* gaseous SiH3(iPr-amd), name: (N,N'-diisopropylacetamidinato)silane: ωB97X-D3(BJ) smallest H-Si-N angle 83 degrees, largest H-Si-N angle 162 degrees, N-Si-N angle 59 degrees